{"formula": "Hf0.5Zr0.5O2 (polar orthorhombic Pca2₁) doped with Y on 6.25% of the cation sublattice and charge-balanced by vacancies on 1.56% of O sites", "case": "(111) film at +2% biaxial strain, one quasi-random Hf15Zr15Y2O63 cell, uniform polarization reversal with the polar and spacer layers swapping roles", "xc": "r2SCAN+rVV10", "mean anion displacement relative to the cations [Å]": 0.480, "effective charge of an anion over its travel [e]": -1.95}
{"formula": "amorphous InGaZnO4 (cooled at 270 K/ps)", "case": "O atom (bonded to 1 In, 2 Ga and 1 Zn at 1.90 to 2.27 Å), defect-free, quenched sample 7", "xc": "r2SCAN with semicore states", "remark": "such values missed their lab check; a learned potential made the glass; the sign means little, as η is near 1", "nuclear quadrupole coupling constant C_Q of ¹⁷O [MHz]": -2.14}
{"formula": "S2O3(2−) (solvent: water)", "case": "singlet; ligand, in any protonation state: thiosulfate", "xc": "ωB97M-V/SMD//B3LYP-D4 with 12 explicit outer waters", "mean net charge of the outer water shell from IAO population analysis [e]": -0.51}
{"formula": "hexagonal NaHg2", "sg": "P6/mmm", "case": "r2SCAN structure", "xc": "LAK + Boltzmann transport with a constant mean free path", "remark": "the same calculation in r2SCAN missed its lab check; the lattice has imaginary phonons at 295 K in one or more functionals", "Hall carrier density at 295 K from the absolute value of the average Hall coefficient [×10²² cm⁻³]": 8.89, "Hall mobility at 295 K divided by the mean free path in nm [cm²/Vs]": 0.519}